DFT results

When RhAg<sub>24</sub>Sn<sub>7</sub> (space group Imm2, orthorhombic) is calculated with r2SCAN, the elastic shear modulus is 26 GPa and the Young's modulus is 72 GPa.
When LiAl<sub>2</sub>Te<sub>3</sub>I (space group Cm, monoclinic) is calculated with r2SCAN+rVV10, the elastic shear modulus is 12 GPa and the Young's modulus is 31 GPa.
When Na<sub>2</sub>Hf<sub>3</sub>Te<sub>6</sub> (space group C2/m, monoclinic) is calculated with r2SCAN+rVV10, the elastic shear modulus is 22 GPa and the Young's modulus is 55 GPa.
We ran r2SCAN on W2OsAl2 (space group I4/mmm) and found that its elastic shear modulus is 96 GPa and its Young's modulus is 253 GPa.